Simulation summary

Crystal; Functional; Remark; E_form of the neutral defect, Mo-rich, Ta reference: bcc bulk [eV]; E_form of the neutral defect, S-rich, Ta reference: bcc bulk [eV]
substitutional tantalum on the molybdenum sublattice of an unsupported 2H-MoS2 monolayer at 2% tensile biaxial strain; r²SCAN+rVV10; "a lower bound, as the guest's own compounds aren't counted; not checked against measurements"; -0.68; -3.42